First-principles data

Si(111) with a full layer of Br, one on each top Si atom, etch step (*Si)2SiBr2 → the surface without it + SiBr2(g) (SiBr2 leaving; once the site has reacted with 1 HBr), cell area 1.15 nm²
functional: transition-state theory on rev-vdW-DF2//r2SCAN+rVV10
remark: r2SCAN+rVV10 missed its lab check on barriers; includes the strain of a crowded layer; other bonds change too
log10 of the rate constant of the barrier-crossing step at 25 °C, with k in s⁻¹: 3.7
log10 of the rate constant of the barrier-crossing step at 250 °C, with k in s⁻¹: 8.0
log10 of the rate constant of the barrier-crossing step at 600 °C, with k in s⁻¹: 10.3